## RP-phase Sr5Sn4O13, stress-free
r2SCAN+rVV10 results
remark: not checked against measurements
total energy minus that of 4 perovskite SrSnO3 + 1 rock-salt SrO: -105.9 meV per formula unit

## amorphous In2O3, O atom (bonded to 3 In; 2.85 Å from the defect) at an O vacancy holding two H (charge +2; as one H on metal and a hydroxyl; the missing O was bonded to 4 In; nearest metals In at 2.0 Å, In at 2.3 Å, In at 2.4 Å, In at 2.9 Å and In at 4.0 Å)
HSE06 on r2SCAN geometries results
remark: such values missed their lab check; a learned potential made the glass; the sign means little, as η is near 1
¹⁷O NMR quadrupolar coupling parameter C_Q: 4.72 MHz

## O2/Ag(111), clean surface, coverage 0.87 per nm², intact
r2SCAN+rVV10 results
slab deformation energy: 0.03 eV
distortion energy of the adsorbate, E_dist,ads: 0.20 eV
interaction energy between the distorted adsorbate and distorted surface: -0.48 eV
non-local van der Waals contribution to the adsorption energy: -0.15 eV
zero-point vibrational energy difference upon adsorption: 0.01 eV
highest harmonic ν̃ of the adsorbate: 1132 cm-1

## w-aluminum nitride, sulfur-for-nitrogen substitution, net spin 0 μB at charge +1 and 1 μB at charge 0
HSE06 results
remark: from an extrapolated curve; such barriers missed their lab check, and real ones can be far lower
classical electron capture barrier at charge +1 from the configuration coordinate diagram: 0.19 eV
non-radiative electron-capture barrier by Marcus theory, starting from charge state +1: 0.19 eV

## (0001) surface of α-Al2O3, hydroxylated with 15.3 bridging OH per nm², reaction O-WF5* + H2O → O-WF4(OH)* + HF (co-reactant's ligand exchange; following O-H* + WF6 → O-WF5* + HF; the grafted W is bonded to one O of the surface), 1.37 nm² cell
r2SCAN+rVV10 results
remark: this method missed its lab check on barriers; other bonds change too
reverse barrier height measured from the adsorbed product state: 0.99 eV

## organosilicate glass (SiCOH) with one methyl group to each Si (modelled as Si22C22O33H66), reaction Si-CH3 + CH3OH → Si-OCH3 + CH4 of one molecule with one Si-CH3 bond, mean over 3 typical bonds
PBE0-D3(BJ) on r2SCAN+rVV10 geometries results
remark: the same calculation in r2SCAN+rVV10 missed its lab check on reaction energies; the glass is a bond-switching model
E_products − E_reactants (free molecule and empty glass as reactants, byproduct removed to the gas phase): -1.15 eV

## reaction CO2* → CO* + O* on Ni-terminated δ-Ni2Si(100) (axes b < a < c) precovered with 5.7 CO per nm², 1.05 nm² cell
harmonic transition-state theory on rev-vdW-DF2 results
remark: this method missed its lab check on clean surfaces' barriers; the layer rearranges into a higher form than its reference, and a lower one may exist
log10 of the rate constant of the forward reaction in s⁻¹ at 200 °C: 4.6
log10 of the rate constant of the forward reaction in s⁻¹ at 300 °C: 5.8
log10 of the rate constant of the forward reaction in s⁻¹ at 400 °C: 6.5
log10(k_rev/s⁻¹) at 300 °C, per site at unit coverages: 1.2
decadic logarithm of the reactive sticking coefficient at 300 °C in the absence of blocking by the layer: -6.2

## a-In–Ga–Zn–O with cation ratio In:Ga:Zn = 1:4:1, O atom (bonded to 2 Ga and 1 Zn; 2.67 Å from the defect) at interstitial H (charge +1; as a hydroxyl; nearest metals Ga at 2.3 Å, Zn at 2.3 Å, Ga at 2.4 Å, Ga at 2.5 Å and In at 2.8 Å)
HSE06 on r2SCAN geometries results
remark: such values missed their lab check; a learned potential made the glass
¹⁷O NMR quadrupolar coupling parameter C_Q: 7.01 MHz

## 3C-silicon carbide (space group F-43m), silicon-on-carbon antisite defect, 3C polytype, charge +1, spin 1/2, about Cs symmetry, nucleus: Si with 4 Si at 2.16 to 2.24 Å, part of the defect and with the most spin
DD-PBE0 on HSE06 geometries results
spin density integrated over the atom's Voronoi cell: 0.236 electrons

## single Pt adatom on 1.5% biaxially tensile-strained Mo(110)
r2SCAN+rVV10 results
shortest interatomic distance to Mo at the top of the lowest hopping barrier: 2.46 angstrom
zTS − z_top(clean) for the lowest-barrier hop: 1.94 angstrom
Bader charge at the saddle point for the most favorable hop: -0.80 e
absolute Hirshfeld spin moment of the adatom at the saddle point of the easiest hop: 0.00 μB

## the product complex of the gas-phase protolysis RhCp(CO)2 + PH3 → Rh(PH2)(CO)2 + CpH, singlet
PW6B95-D3(BJ)//ωB97X-D3(BJ) results
remark: not checked against measurements
ΔH(298 K) relative to separated reactants: 50.4 kJ/mol

## the reaction Ir(acac)(CO)2* + H* → Ir(CO)2* + Hacac* on Ir(100), Hacac: acetylacetone (enol), acac: acetylacetonate
r2SCAN+rVV10//rev-vdW-DF2 results
remark: this method puts whole depositions too far uphill
energy change of the surface reaction, each species adsorbed on its own: -0.44 eV